According to r²SCAN, the (112̄0) surface of Co₃Zn intermetallic [P6̄m2] (7.5 Å thick layer) has a density of states within about 0.2 eV of the Fermi level of 0.681 states/eV per atom and a largest spin moment on one atom of 2.093 μB. At the MS-B86bl level, the (1 0 1) surface of AuCu₈ intermetallic [I4/mmm] (9.9 Å thick layer) shows a density of states within about 0.2 eV of the Fermi level of 0.332 states/eV per atom. According to r²SCAN, the (100) surface of BaPdGe3 [I4mm] (6.8 Å film) has a density of states within about 0.2 eV of the Fermi level of 0.456 states/eV per atom. According to GGA-PBEsol, La3SnSb2 [Immm] has a density of states within about 0.2 eV of the Fermi level of 0.560 states/eV per atom, a shear modulus (Hill average) of 22.87 GPa, a Young's modulus (Hill average) of 60.19 GPa, a Poisson's ratio (Hill average) of 0.316, a longitudinal speed of sound in a polycrystal of 3.639 km/s and a transverse speed of sound in a polycrystal of 1.887 km/s. At the r²SCAN level, In₅N₂As₂Sb [Cm] shows a density of states within about 0.2 eV of the Fermi level of 0.093 states/eV per atom. At the r2SCAN+rVV10 level, the scandium copper phosphide ScCu₄P₂ [R3̄m] shows a density of states within about 0.2 eV of the Fermi level of 0.171 states/eV per atom. According to r2SCAN+D3(BJ), the (1 1 0) surface of Sc₄ZrRh₅ intermetallic [P4/mmm] (9.1 Å thick layer) (remark: doubtful) has a density of states within about 0.2 eV of the Fermi level of 0.556 states/eV per atom. At the r2SCAN+SOC level, the (0 0 1) surface of Au₂Ag₈Zn intermetallic [C2/m] (12.3 Å thick layer) shows a density of states within about 0.2 eV of the Fermi level of 0.269 states/eV per atom.